According to HSE06, H_{i} in tungstenite (tungsten disulphide) in P6_3/mmc has a distance from the H atom to its nearest neighbour, S (charge 0) of 1.41 Å and a distance from the H atom to its nearest neighbour, S (charge -1) of 1.43 Å.

At the ωB97M-V//ωB97X-D3(BJ) level, gaseous SnMe3(NSi2H6) (name: (disilylamido)trimethyltin) (remark: the ion is at best metastable) shows a root-mean-square radius of the extra electron's orbital in the relaxed anion of 2.2 Å.

According to r²SCAN+rVV10, W(CO)6 adsorbed on a full inhibitor layer of butanethiol (bound by BuSH → C4H9S* + ½ H2; 5.6 per nm²), less one molecule per cell, on TiN(100) (clean surface) (1.78 nm² of surface per supercell) (remark: not checked against measurements; a structure isn't fully relaxed; the reference layer relaxed to a lower form) has a molecular adsorption energy (negative if bound) of -0.48 eV.

At the r²SCAN+rVV10 level, the reaction Ge2H6(g) → GeH3* + GeH3* (dissociative adsorption) at the two atoms of one dimer (bare Ge and bare Ge) on otherwise H-covered Si0.5Ge0.5(001)-2×1, strained to the lattice of Si (−2.0%) (2.36 nm² cell) (remark: one random arrangement of the alloy; other bonds change too; the product isn't quite the equation's) shows a zero-point correction to the reaction energy (from the separated reactants to the product) of -0.03 eV.

At the r²SCAN-D4//ωB97X-D3(BJ) level, the gas-phase ligand-exchange reaction NbF5 + AlH(CH3)2 → NbHF4 + Al(CH3)2F (remark: not checked against measurements) shows a reaction enthalpy at 298 K of -25.6 kJ/mol.

At the r2SCAN level, W-for-Zr substitution in amorphous Ru50Zr50 (mean across local environments, one per site) (remark: a learned potential made the glass) shows a Bader charge of W of 0.37 e, a Bader volume of W of 17.9 Å³, a magnetic moment of W of 0.0 μB and a distance from W to its nearest atom of 2.41 Å.

At the ωB97X-D3(BJ) level, the reactant complex of the gas-phase reaction Si(CH3)2(N(CH3)2)2 + Si(O)(OSiH3)2 → Si(CH3)2(N(CH3)2)(OSi(OSiH3)2(N(CH3)2)) (singlet; second reactant: a molecular model of a silanone, which is an Si=O; surface modeled: silica) shows a Si-N distance (bond that the reaction breaks) of 1.87 Å, a Si-N Mayer bond order (bond that the reaction breaks) of 0.71, a Si-O distance (bond that the reaction forms) of 3.17 Å, a Si-O Mayer bond order (bond that the reaction forms) of 0.06, a Si-N distance (bond that the reaction forms) of 1.88 Å and a Si-N Mayer bond order (bond that the reaction forms) of 0.71.

At the r²SCAN+rVV10 level, butanal adsorbed on Co (0001), bare (0.84 nm² of surface per supercell) shows a molecular adsorption energy (negative if bound) of -1.34 eV.

According to a collision-limit estimate on CCSD(T)//PBE0-D3(BJ), the gas-phase reaction As(CF3)Cl2 → AsCl2 + CF3 (remark: not checked against measurements) has a log10 of an upper bound on the high-pressure rate constant in s⁻¹ (200 °C) of -6.9, a log10 of an upper bound on the high-pressure rate constant in s⁻¹ (300 °C) of -2.4 and a log10 of an upper bound on the high-pressure rate constant in s⁻¹ (400 °C) of 0.8.

According to scalar-relativistic r²SCAN, a pair of neutral Rh atoms in vacuum (lowest state found, φ defined by V(r) = (Z_1Z_2e²/4πε_0r)φ(r)) (remark: not checked against measurements) has a screening function (0.35 Å apart) of 0.0973, a screening function (0.4 Å apart) of 0.0762, a screening function (0.45 Å apart) of 0.0609, a screening function (0.5 Å apart) of 0.0497, a screening function (0.6 Å apart) of 0.0340 and a screening function (0.7 Å apart) of 0.0230.

At the LAK on r²SCAN geometries level, an O atom (bonded to 1 In, 1 Ga and 1 Zn at 1.86 to 2.18 Å) in amorphous indium gallium zinc oxide with an atomic ratio of In:Ga:Zn = 3:1:2 (defect-free, melt-quenched sample 6) (remark: such values missed their lab check; a learned potential made the glass) shows a quadrupole coupling C_Q of ¹⁷O of 3.32 MHz.

According to TASK on r²SCAN geometries, Si3Ge (P-4m2) containing 1.5×10²¹ Sb atoms/cm³ in place of 12.5% of the Ge atoms (ordered alloy, neutral dopants in a periodic supercell, undoped r2SCAN lattice parameters, without SOC) (remark: the same calculation in HSE06 missed its lab check) has an optical effective mass along c (undoped host with as many electrons in rigid bands) of 0.487 m_e and an optical effective mass perpendicular to c (undoped host with as many electrons in rigid bands) of 0.438 m_e.

At the PBEsol ΔSCF on r²SCAN+rVV10 geometries level, an N atom (in C2H7NSi; bonded to 2 C and Si, and to Al of the surface) of reacted SiH3(NMe2) (split into C2H7NSi (on Al and Ru) and 2 × H (on Ru)) on pristine RuAl (110) facet (surface coverage 1.00 nm⁻²) (remark: its lab check passed, but had no case like this; other products may be lower) shows a core-level N 1s binding energy (from the Fermi level, calibrated to one measured line) of 398.61 eV.

According to PBE0-D3(BJ)/SMD//B3LYP-D4, the cleavage of the Si–O bond by HF in water for the Si(OH)F2-OSiH3 cluster model of SiO2 (extra explicit waters: 3, etchant: 1 M, mechanism: associative) (remark: this method missed its lab check; the change with temperature is unreliable) has a log10 of the Eyring rate per bond in s⁻¹ (80 °C, 1 mol/L of etchant) of 5.8.

According to r²SCAN ΔSCF on r²SCAN+rVV10 geometries, a C atom (bonded to 3 H and C; one of 4 alike) of intact adsorbed SiH3(NiPr2) on Ru(0001) surface with a 1/4 ML p(2×2) oxygen adlayer in hcp hollow sites (surface coverage 0.99 nm⁻²) (remark: not checked against measurements; at best metastable, as a reacted form is lower) has an initial-state part of the C 1s shift (relative to C bonded to 3 H and C in gaseous SiH3(NiPr2), after adding the adsorbate-free surface's work function) of 0.81 eV.

At the r2SCAN level, Cu substituting for Al at the Σ3 (111)[1-10] symmetric tilt grain boundary in CsCl-type NiAl (substituting on the most compressed Al site, one solute atom per 0.57 nm²) (remark: not checked against measurements) shows a segregation energy from a substitutional site in bulk NiAl (negative if bound) of -0.01 eV.

At the rev-vdW-DF2//r²SCAN+rVV10 level, the etch step *Ir + *Br → IrBr(g) (the Ir is an adatom, and takes Br from the terrace) on Ir(111) with 1.0 Br/nm² on the terrace (periodic surface cell, 1.02 nm² in area) (remark: not checked against measurements; the open-shell product is less sure) shows an overall barrier (largest rise from any state to a later one, desorption included) of 5.42 eV.

At the r2SCAN level, one P atom captured by the Al monovacancy in IrAl in Pm-3m (P coordinated by 8 Ir and 6 Al) (remark: the real crystal is probably full of vacancies, unlike this ideal one) shows a vibrational energy ħω of P in the fixed host (lowest of three modes) of 19 meV, a vibrational energy ħω of P in the fixed host (middle of three modes) of 19 meV and a vibrational energy ħω of P in the fixed host (highest of three modes) of 19 meV.

According to ωB97M-V on a saddle from the learned potential OrbMol-v2, the homogeneous gas-phase protolytic reaction between TiBr4 and HCOOH producing Ti(HCOO)Br3 and HBr (remark: not checked against measurements; DFT didn't confirm this saddle) has a transition-state electronic energy relative to the separated reactants (singlet path) of 27.5 kJ/mol.

According to r²SCAN+rVV10//rev-vdW-DF2, AlCl2 surface species on an Al3Ta(110) slab with aluminum termination (remark: the same calculation in rev-vdW-DF2 missed its lab check) has a formation energy (against Al(s), HCl(g) and H2(g)) of -3.35 eV.

At the r²SCAN+rVV10 level, the etch step (*O)3SiBr + HF(g) + H2O(g) → (*O)2SiBrF + *OH + H2O(g) (HF breaking the Si-O back bond, with H2O as the proton's relay) on α-cristobalite SiO2(101) with 4.9 single silanols per nm² (1.63 nm² cell) shows a change in the cell's outward dipole (after the step, with any gaseous product gone, from the surface before the step) of 0.21 e Å.

According to B2GP-PLYP-D3(BJ)//ωB97X-D3(BJ), the gas-phase dissociative ionization e⁻ + Et2O → CH3CH2OCH2 + CH3⁺ + 2 e⁻ (parent molecule: diethyl ether) (remark: this method's mean absolute error is over its lab check's limit) has a thermochemical threshold energy at 0 K of 13.34 eV.

According to r²SCAN+rVV10, W(NtBu)2(NMe2)2 adsorbed on β-Si3N4(0001) with 6.0 F and 6.0 NH per nm² (non-dissociative adsorption, θ = 0.67 nm⁻²) (remark: not checked against measurements) has an adsorption energy (negative if bound) of -0.77 eV.

At the HSE06 on r²SCAN+rVV10 geometries level, monoclinic (P21/c) ZrO2 with La on 6.25% and Ce on 3.12% of cation sites and compensating vacancies on 1.56% of O sites (fully relaxed Zr29La2CeO63 supercell, one special quasi-random structure) (remark: not checked against measurements) shows a calculated band gap (counting any defect levels) of 3.65 eV.

According to ωB97M-V//ωB97X-D3(BJ), the gas-phase dissociation NbO(OH)2⁺ → Nb(OH)2⁺ + O (remark: not checked against measurements; unsure, as CCSD(T) disagrees) has a dissociation energy at 0 K of 6.44 eV.

According to rev-vdW-DF2//r²SCAN+rVV10, the reaction AlMe2(OiPr) → AlC4H10O* + CH3* (AlMe2(OiPr) = isopropoxodimethylaluminium) at a full inhibitor layer of (dimethylamino)trimethylsilane (bound by SiMe3(NMe2) → SiC5H14N* + ½ H2; 2.0 per nm²), less one molecule per cell, on W (110), bare (1.48 nm² of surface per supercell) (remark: not checked against measurements) has a reaction energy (from the separated reactants to the adsorbed products) of -2.62 eV.

At the r²SCAN (VASP) level, Te substituting for As at the (111) coherent twin boundary in gallium(III) arsenide (GaAs) in F-43m (rotational twin, charge state +1) shows a Bader charge of Te (on the site nearest the fault plane) of -0.5 e, a shortest Te-Ga distance (on the site nearest the fault plane) of 2.686 Å, a displacement of Te off its site (on the site nearest the fault plane) of 0.00 Å, a Bader charge of Te (far from the fault) of -0.5 e, a shortest Te-Ga distance (far from the fault) of 2.685 Å and a displacement of Te off its site (far from the fault) of 0.00 Å.

According to HSE06, O vacancy near the amorphous SiO2/amorphous InGaZnO4 interface (model 2) (z = 1.7 Å into a-SiO2 (z = 0 at interface 1), bonding neighbors: 2 Si) (remark: one site in one model) has a net spin moment (charge state 0) of 0.00 μB and a shortest distance across the vacancy, Si-Si (charge state 0) of 2.52 Å.

At the r2SCAN level, In-site-doped InP (F-43m) with 3.1×10²⁰ Be atoms per cm³ (1.56% of that sublattice) (non-SOC calculation, ordered array of charge-neutral dopants, undoped r2SCAN+rVV10 cell parameters) (remark: the same calculation in HSE06 missed its lab check) shows a calculated change in the band gap (undoped host with as many holes in jellium) of 0.006 eV, a rise of the absorption edge (undoped host with as many holes in jellium) of 0.219 eV, an optical effective mass (undoped host with as many holes in jellium) of 0.497 m_e and a unscreened plasma energy (undoped host with as many holes in jellium) of 0.922 eV.

At the r2SCAN level, H-doped Σ3 (112)[1-10] symmetric tilt grain boundary of fcc Cu (0.63 nm² per solute atom) (remark: only its sign was checked against measurements) shows a Rice-Wang change in the work of separation per solute atom (negative if embrittling) (solute at its most stable site on either fracture surface) of -0.74 eV and a change in the work of separation per area (solute at its most stable site on either fracture surface) of -0.19 J/m².

At the r2SCAN level, one O atom captured by the N monovacancy in ditantalum nitride (Ta2N) in P-31m (the lowest of the inequivalent N sites, O next to 6 Ta, including the vacancy's formation, O taken from H2O with release of H2, removed N referred to the pure element) (remark: not checked against measurements) shows a solution energy (without zero-point energy) of 2.18 eV and a solution energy (with zero-point energy) of 1.95 eV.

At the RPBE on rescaled rev-vdW-DF2 geometries level, B in place of one N atom 4.8 Å below the N-terminated ε-TaN(10-11) surface (remark: the same calculation in rev-vdW-DF2 missed its lab check on pure metals) shows a substitution energy (B taken from gaseous BH3 minus 3/2 H2, N returned to gaseous NH3 minus 3/2 H2) of 0.55 eV.